* NiCl2 adsorbed on Ni-terminated δ-Ni2Si(100) (axes b < a < c): rev-vdW-DF2 (remark: this method missed its lab check) adsorbate binding energy (negative = attractive) -3.88 eV, formation energy relative to Ni(s), HCl(g) and H2(g) -2.46 eV